Computed values

r²SCAN+D4 gives Xe (P6₃/mmc, hexagonal) a volume of 62.1 A^3/atom. BLYP predicts that MgVRh2 (Fm-3m) has a ΔEf of -0.52 eV per atom. r²SCAN predicts that Y4InGaN2 (P-6m2) (remark: without LO-TO splitting) has a highest Γ-point phonon frequency of 384 cm⁻¹. GW (G₀W₀@r²SCAN) gives Cd₃Be₃SSe₅ (Cm, monoclinic) a calculated direct gap Eg,dir of 2.724 eV.